Calculated properties

r2SCAN run on 4H-SiC(0001̄) covered by ZrCu₅ finished: interfacial energy = 1.56 J m⁻²
r²SCAN with hybrid band edges run on GaAs channel with a B₀.₇Ga₀.₃O₁.₂₉N₀.₁₄ dielectric (remark: a learned potential made the glass; this method failed its lab check) finished: CBO (B₀.₇Ga₀.₃O₁.₂₉N₀.₁₄ relative to GaAs) = 2.097 eV, VBO (hole barrier) = 3.828 eV
r²SCAN+rVV10 with HSE06 band edges run on Bi(0001) on Sc2Si2O7(111) (thortveitite structure) finished: barrier height Φ_Bn = 2.46 eV
HSE06 run on F substituting for O at the Pt(110)/β-Ga₂O₃(100) interface, sheet concentration of 1.89×10¹⁴ atoms/cm² (remark: a lone dopant may differ; an idealized interface; the same calculation in r2SCAN failed its lab check on Si and Ge) finished: electron Schottky barrier height = 0.74 eV, SBH for holes = 3.45 eV
r²SCAN+rVV10 run on TiN(001) on Si-ended Mo5Si3(110) (W5Si3 structure) finished: work of separation W_sep = 1.42 J m⁻², interfacial work of adhesion (bounded above by 2γ of the metal) = 1.42 J m⁻², Young's contact angle = 102 deg, vertical distance across the interface = 2.11 Å
r2SCAN run on amorphous SiO2/largely crystalline HfO2 with an oxide layer of 75% Lu and 25% Sn (remark: a learned potential made the glass) finished: threshold voltage shift = -0.332 V, thickness gain = 2.499 Å, energy per cation relative to the crystalline oxide = 0.301 eV
r²SCAN with HSE06 band edges run on HfN on GaP(110) (remark: this method failed a lab check: a barrier's change between two contacts on one III–V crystal; this method failed a lab check: a barrier's change between two nitrides or other such compounds on Si or Ge) finished: barrier height Φ_Bn = 1.05 eV, barrier height Φ_Bp = 1.18 eV
r²SCAN+rVV10 run on BaTiO₃(100) [Amm2] on SnSe₂(0001) [P3̄m1] finished: shortest film–substrate distance = 3.35 Å
r²SCAN with HSE06 band edges run on crystalline OsPd/HfO₂ interface (remark: a learned potential made the glass; doubtful) finished: barrier height Φ_Bp = 3.178 eV
HSE06+SOC run on Al0.1875Ga0.8125N/Al0.8125Ga0.1875N on GaN(0001) finished: barrier height for electrons going from Al₀.₁₈₇₅Ga₀.₈₁₂₅N to Al₀.₈₁₂₅Ga₀.₁₈₇₅N = 0.802 eV, calculated bandgap of Al₀.₁₈₇₅Ga₀.₈₁₂₅N = 3.572 eV, calculated bandgap of Al₀.₈₁₂₅Ga₀.₁₈₇₅N = 4.669 eV
r²SCAN+rVV10 with HSE06 band edges run on Pt(100) [Fm3̄m]/CaTiSiO₅(100) [P2₁/c] interface (remark: this method failed a lab check: a barrier's change between two metals on one substrate) finished: barrier height Φ_Bn = 1.20 eV, barrier height Φ_Bp = 3.54 eV
r²SCAN+rVV10 with HSE06 band edges run on LuPd(111) [Pm3̄m]/As₂Te₃(100) [C2/m] interface (remark: this method failed a lab check: a barrier's change between two metals on one substrate) finished: barrier height Φ_Bn = 0.05 eV, barrier height Φ_Bp = 0.61 eV